{"compound": "F interstitial at the PtSi(001)/Si(001) interface", "system": "0.84 × 10¹⁴ atoms per square centimeter", "method": "r2SCAN", "remark": "another sort of site lies lower; the Fermi level reaches a band edge; an idealized interface; this method failed its lab check", "electron barrier [eV]": 0.72, "hole barrier [eV]": 0.06}
{"compound": "Bi(0001) on ZnF2(110) (rutile structure)", "method": "r2SCAN+rVV10 with HSE06 band edges", "electron barrier [eV]": 0.76}
{"compound": "Zr3Au deposited on β-Ga2O3 (100)", "method": "r2SCAN with HSE06 band edges", "remark": "this method failed its lab check", "electron barrier [eV]": 0.07, "hole barrier [eV]": 4.12}
{"compound": "Pd2Si on GaAs(110)", "method": "r2SCAN with HSE06 band edges", "remark": "this method failed a lab check: a barrier's change between two contacts on one III–V crystal; this method failed a lab check: a barrier's change between two nitrides or other such compounds on Si or Ge", "electron barrier [eV]": 0.72, "hole barrier [eV]": 0.50}
{"compound": "TiAl3 deposited on Cd2SeTe (001)", "method": "r2SCAN with HSE06 band edges", "remark": "this method failed its lab check", "electron barrier [eV]": -0.26, "hole barrier [eV]": 1.36}
{"compound": "BaHI (001) covered by Ti2AlN (0001)", "method": "r2SCAN+rVV10 with HSE06 band edges", "remark": "this method failed a lab check: a barrier's change between two metals on one substrate", "electron barrier [eV]": 0.87, "hole barrier [eV]": 2.62}
{"compound": "Au(001) on Ta3N5(110) (pseudobrookite structure)", "method": "r2SCAN+rVV10 with HSE06 band edges", "electron barrier [eV]": 0.61}
{"compound": "AgGaTe2 (101) covered by Bi3Se4 (0001)", "method": "r2SCAN+rVV10 with HSE06 band edges", "remark": "this method failed a lab check: a barrier's change between two metals on one substrate", "electron barrier [eV]": 0.66, "hole barrier [eV]": 0.39}
{"compound": "CaCd2Sb2 (0001) covered by Cr (111)", "method": "r2SCAN+rVV10 with HSE06 band edges", "remark": "this method failed a lab check: a barrier's change between two metals on one substrate", "electron barrier [eV]": 0.31, "hole barrier [eV]": 0.27}
{"compound": "Ru2Si deposited on F-terminated diamond (001)", "method": "r2SCAN with HSE06 band edges", "remark": "this method failed its lab check", "electron barrier [eV]": 1.60, "hole barrier [eV]": 3.70}
{"compound": "WIr3 deposited on AlSb (001)", "method": "r2SCAN with HSE06 band edges", "remark": "this method failed its lab check", "electron barrier [eV]": 0.97, "hole barrier [eV]": 0.60}
{"compound": "BaBiO3 (001) covered by Ag3Sn (100)", "method": "r2SCAN+rVV10 with HSE06 band edges", "remark": "this method failed a lab check: a barrier's change between two metals on one substrate", "electron barrier [eV]": 0.11, "hole barrier [eV]": 0.48}
{"compound": "ScF3 (110) covered by HfRu (110)", "method": "r2SCAN+rVV10 with HSE06 band edges", "remark": "this method failed a lab check: a barrier's change between two metals on one substrate", "electron barrier [eV]": 2.22, "hole barrier [eV]": 6.57}
{"compound": "LiC (101) covered by TiAlN2 (001) [rock salt (100)]", "method": "r2SCAN+rVV10 with HSE06 band edges", "remark": "this method failed a lab check: a barrier's change between two metals on one substrate", "electron barrier [eV]": 0.42, "hole barrier [eV]": 4.23}
{"compound": "Cmcm ScSi(001) on P41212 TeO2(100)", "method": "r2SCAN+rVV10 with HSE06 band edges", "remark": "this method failed a lab check: a barrier's change between two metals on one substrate", "electron barrier [eV]": 0.98, "hole barrier [eV]": 3.14}
{"compound": "V3B2 deposited on InGaP2 (001)", "method": "r2SCAN with HSE06 band edges", "remark": "this method failed its lab check", "electron barrier [eV]": 0.80, "hole barrier [eV]": 0.94}
{"compound": "Mg2Cu on CdS(10-10)", "method": "r2SCAN with HSE06 band edges", "remark": "this method failed its lab check", "electron barrier [eV]": -0.17, "hole barrier [eV]": 2.33}
{"compound": "Ni3Sb deposited on 4H-SiC (000-1)", "method": "r2SCAN with HSE06 band edges", "remark": "this method failed its lab check", "electron barrier [eV]": 1.34, "hole barrier [eV]": 1.80}
{"compound": "Fm-3m VH2(111) on P-3m1 Ag2BaS2(0001)", "method": "r2SCAN+rVV10 with HSE06 band edges", "remark": "this method failed a lab check: a barrier's change between two metals on one substrate", "electron barrier [eV]": 1.19, "hole barrier [eV]": 0.79}
{"compound": "WIr deposited on Ge (111)", "method": "r2SCAN with HSE06 band edges", "remark": "this method failed its lab check", "electron barrier [eV]": 0.62, "hole barrier [eV]": 0.03}
{"compound": "Pnma PtGe(001) on Cmc21 SrBi2Ta2O9(100)", "method": "r2SCAN+rVV10 with HSE06 band edges", "remark": "this method failed a lab check: a barrier's change between two metals on one substrate", "electron barrier [eV]": 0.21, "hole barrier [eV]": 3.53}
{"compound": "Ni3Si on Si(111), with segregated Ag", "method": "r2SCAN with HSE06 band edges", "remark": "this method failed its lab check", "electron barrier [eV]": 0.58, "hole barrier [eV]": 0.54}
{"compound": "Co(0001) on Al2SiO5(101) (andalusite structure)", "method": "r2SCAN+rVV10 with HSE06 band edges", "electron barrier [eV]": 3.05}
{"compound": "Os on AlN(10-10)", "method": "r2SCAN with HSE06 band edges", "remark": "this method failed its lab check", "electron barrier [eV]": 2.98, "hole barrier [eV]": 2.62}
{"compound": "ZrB2 deposited on β-Ga2O3 (001)", "method": "r2SCAN with HSE06 band edges", "remark": "this method failed its lab check", "electron barrier [eV]": 0.29, "hole barrier [eV]": 3.89}
{"compound": "TiN(001)/InP(001) interface with Mg substituted for In", "system": "1.43 × 10¹⁴ atoms per square centimeter", "method": "HSE06", "remark": "a nearly equal site gives another shift; the Fermi level reaches a band edge; a lone dopant may differ; an idealized interface; the same calculation in r2SCAN failed its lab check on Si and Ge", "electron barrier [eV]": 0.77, "hole barrier [eV]": 0.58}
{"compound": "YGa2 deposited on SiGe (110)", "method": "r2SCAN with HSE06 band edges", "remark": "this method failed its lab check", "electron barrier [eV]": 0.61, "hole barrier [eV]": 0.43}
{"compound": "BO0.6N0.6/4H-SiC interface", "method": "r2SCAN with hybrid band edges", "remark": "a learned potential made the glass; this method failed a lab check: barrier for electrons", "electron barrier [eV]": 3.104}
{"compound": "Sc2O2S (0001) covered by Nb3Te4 (11-20)", "method": "r2SCAN+rVV10 with HSE06 band edges", "remark": "this method failed a lab check: a barrier's change between two metals on one substrate", "electron barrier [eV]": 0.95, "hole barrier [eV]": 2.29}
{"compound": "substitutional Si on the Ga site at the Pd(001)/GaAs(001) interface", "system": "1.56 × 10¹⁴ atoms per square centimeter", "method": "r2SCAN", "remark": "a lone dopant may differ; an idealized interface; this method failed its lab check on Si and Ge", "electron barrier [eV]": 0.46, "hole barrier [eV]": 0.50}
{"compound": "Ag (110)/1L SnS2 contact", "method": "r2SCAN+rVV10 with HSE06 band edges", "remark": "this method failed a lab check: a barrier's change between two contacts, against spectra", "electron barrier [eV]": 0.131, "hole barrier [eV]": 2.333}
{"compound": "CoAl(110) on Al2O3(11−20) (corundum structure)", "method": "r2SCAN+rVV10 with HSE06 band edges", "electron barrier [eV]": 3.41}